formula; method; remark; result
tetragonal LaOBr(001) on tetragonal TmOI(001); r²SCAN+rVV10 with HSE06 band edges; 4f levels left out; "valence-band offset (LaOBr minus TmOI) -1.20 eV; conduction-band offset (LaOBr minus TmOI) -0.188 eV"
fcc Au(111)/rhombohedral NaErS2(0001) interface; r²SCAN+rVV10; this method failed a lab check: work of separation; work of separation W_sep 0.498 J/m^2